First-principles data

- am-InGaZnO₄, Zn atom (neighbours O at 1.92, 1.99, 2.01 and 2.01 Å; H at 1.76 Å; nearest metal Zn at 2.79 Å; 1.76 Å from the defect) at interstitial H (charge 0; as H on metal; nearest metals Zn at 1.7 Å, Zn at 1.8 Å, In at 2.4 Å, Zn at 2.5 Å and In at 3.2 Å): HSE06 on r2SCAN geometries (remark: a learned potential made the glass; this form is never the stable one in HSE06) s-orbital spin population in the atom's PAW sphere -0.010 electrons, p component of the local spin magnetization in the PAW sphere -0.002 electrons, net spin of d character in the atom's projector augmented-wave sphere 0.059 electrons